Simulation summary

- InSbTe3, 2D slab, biaxially strained in plane by +3%: PBEsol (remark: doubtful) work function Φ 5.14 eV
- ordered PtS0.5Te0.5, 2D slab: HSE06 (remark: doubtful) work function Φ 4.99 eV
- MoReS2Se2, 2D slab, biaxially strained in plane by +1.5%: PBE (remark: doubtful) work function Φ 4.05 eV
- Ge (germanium), 2D slab: PBE work function Φ 4.78 eV
- MnPSe3 (manganese phosphorus triselenide), 2D slab: LDA work function Φ 4.70 eV
- TaS2 (tantalum disulfide), 2D slab: PBE work function Φ 5.02 eV
- TaMoSe4, sheet: LDA work function Φ 5.66 eV
- MoReS4 (molybdenum rhenium sulfide), 2D slab, biaxially strained in plane by +3%: r²SCAN work function Φ 4.44 eV